Simulation summary

r2SCAN+rVV10 gives Pd (111) on a Hf-terminated orthorhombic perovskite-type SrHfO3 (010) substrate (remark: this method failed a lab check: a work of adhesion's change between two substrates) an ideal work of separation (W_sep) of 1.50 J/m2, a W_ad (capped at 2γ_metal) of 1.50 J/m2 and a wetting angle of 102 degrees. r2SCAN+rVV10 gives P3121 BaZnO2(01-12) on P4mm BaTiO3(110) a separation work of 2.24 J/m2, a shortest film–substrate distance of 1.92 angstrom and an interface dipole Δ of -0.691 eV. r2SCAN+rVV10 predicts that a film of rhombohedral CuGaO2 (01-12) on zinc-blende BN (110) has a separation work of 0.736 J/m2, a shortest film–substrate distance of 1.47 angstrom and an interface dipole Δ of -0.413 eV. r2SCAN+rVV10 predicts that P4/mmm FePt(101) on P21/c ZrO2(110) (remark: this method failed a lab check: work of separation) has a separation work of 1.67 J/m2. r2SCAN+rVV10 gives a film of tetragonal AlGaAs2 (112) [zincblende (110)] on orthorhombic LaRhO3 (100), lattice match 3 a separation work of 2.12 J/m2, a shortest film–substrate distance of 1.88 angstrom and an interface dipole Δ of 0.856 eV. r2SCAN+rVV10 predicts that a film of cubic ScPt3 (110) on cubic CoCr2O4 (110), lattice match 2 (remark: this method failed a lab check: work of separation) has a separation work of 2.00 J/m2. r2SCAN+rVV10 gives a film of orthorhombic inverse perovskite Sr3SiO (010) on α-GaF3 (01-12), lattice match 2 a separation work of 2.47 J/m2, a shortest film–substrate distance of 1.87 angstrom and an interface dipole Δ of -4.48 eV. r2SCAN+rVV10 gives a film of rhombohedral Bi2Te2Se (0001) on tetragonal TeO2 (110) a separation work of 0.176 J/m2, a shortest film–substrate distance of 3.47 angstrom and an interface dipole Δ of -0.127 eV.